Calculated properties

r2SCAN predicts that the 12 O atoms (those within 4 Å of the defect) at an O vacancy (charge +2; the missing O was bonded to 4 In; nearest metals In at 2.0 Å, In at 2.1 Å, In at 2.3 Å, In at 2.6 Å and In at 3.4 Å) in amorphous In-Zn oxide (In:Zn = 2:1) (remark: not checked against measurements; a learned potential made the glass; without the cell's charged background, about 0.2 eV higher per unit of positive charge) has an average initial-state O 1s BE shift vs. the same atoms in the defect-free cell of 0.14 eV.

r2SCAN gives the 12 O atoms (those within 4 Å of the defect) at an O vacancy holding one H (charge -1; as H on metal; the missing O was bonded to 2 In, 1 Ga and 1 Zn; nearest metals In at 2.1 Å, Ga at 2.1 Å, Zn at 2.2 Å, In at 2.3 Å and Zn at 3.3 Å) in glassy InGaZnO4 (remark: not checked against measurements; a learned potential made the glass; it may ionize in a larger cell; metals trap two of the electrons, and in HSE06 such forms are almost never as stable as charge +1; without the cell's charged background, about 0.2 eV higher per unit of positive charge) an average initial-state O 1s BE shift vs. the same atoms in the defect-free cell of -0.06 eV.

r2SCAN gives the 13 non-hydroxyl O atoms (those within 4 Å of the defect) at interstitial H (charge +1; as a hydroxyl; nearest metals Ga at 2.5 Å, In at 2.7 Å, Ga at 2.9 Å, Ga at 3.2 Å and In at 3.2 Å) in amorphous In-Ga oxide (In:Ga = 3:1) (remark: not checked against measurements; a learned potential made the glass; without the cell's charged background, about 0.2 eV higher per unit of positive charge) an average initial-state O 1s BE shift vs. the same atoms in the defect-free cell of 0.17 eV.

r2SCAN predicts that the 13 non-hydroxyl O atoms (those within 4 Å of the defect) at interstitial H (charge -1; as a hydroxyl; nearest metals Zn at 2.2 Å, In at 2.4 Å, In at 2.6 Å, In at 2.7 Å and Ga at 3.0 Å) in amorphous In-Ga-Zn oxide (In:Ga:Zn = 3:1:2) (remark: not checked against measurements; a learned potential made the glass; metals trap two of the electrons, and in HSE06 such forms are almost never as stable as charge +1; without the cell's charged background, about 0.2 eV higher per unit of positive charge) has an average initial-state O 1s BE shift vs. the same atoms in the defect-free cell of -0.14 eV.

PBEsol on r2SCAN geometries predicts that the model's 24 O atoms bonded to three Ta in the amorphous Ta2O5 in a stack of TiN(001)/a-Ta2O5/TiN(001) MIM structure (remark: atoms' shifts narrowly missed their lab check; one small model of the interface; the shift's zero is unsure by a few tenths of an eV) has an average initial-state O 1s core-level shift relative to the mean line in amorphous Ta2O5 3 to 5.5 Å from the metal of 0.14 eV, a lowest initial-state O 1s chemical shift referenced to the mean peak position in amorphous Ta2O5 between 3 and 5.5 Å from the metal of -0.25 eV and a highest initial-state O 1s chemical shift referenced to the mean peak position in amorphous Ta2O5 between 3 and 5.5 Å from the metal of 0.49 eV.

r2SCAN gives the 12 O atoms (those within 4 Å of the defect) at an O vacancy (charge 0; the missing O was bonded to 1 In, 1 Ga and 1 Zn; nearest metals Ga at 1.5 Å, Zn at 1.6 Å, In at 2.1 Å, In at 3.2 Å and In at 3.4 Å) in amorphous In-Ga-Zn-O (In:Ga:Zn = 4:2:3) (remark: not checked against measurements; a learned potential made the glass) an average initial-state O 1s BE shift vs. the same atoms in the defect-free cell of 0.03 eV.

r2SCAN gives the 11 O atoms (those within 4 Å of the defect) at an O vacancy (charge 0; the missing O was bonded to 4 Zn; nearest metals Zn at 1.4 Å, Zn at 1.7 Å, Zn at 2.1 Å, Zn at 2.5 Å and Zn at 3.6 Å) in amorphous ternary oxide containing indium and zinc in a mole ratio of 1 to 5 (remark: not checked against measurements; a learned potential made the glass) an average initial-state O 1s BE shift vs. the same atoms in the defect-free cell of 0.18 eV.

r2SCAN gives the 12 O atoms (those within 4 Å of the defect) at an O vacancy (charge +2; the missing O was bonded to 2 In and 2 Zn; nearest metals Zn at 2.3 Å, In at 2.5 Å, In at 2.7 Å, Zn at 3.1 Å and Zn at 3.2 Å) in amorphous ternary oxide containing indium and zinc in a mole ratio of 1 to 1 (remark: not checked against measurements; a learned potential made the glass; without the cell's charged background, about 0.2 eV higher per unit of positive charge) an average initial-state O 1s BE shift vs. the same atoms in the defect-free cell of 0.18 eV.